Calculated properties

Within r2SCAN with spin-orbit coupling, orthorhombic LiTl2CuSiTe4 (space group Ima2) is found to have a r2SCAN+SOC band gap of 0.35 eV.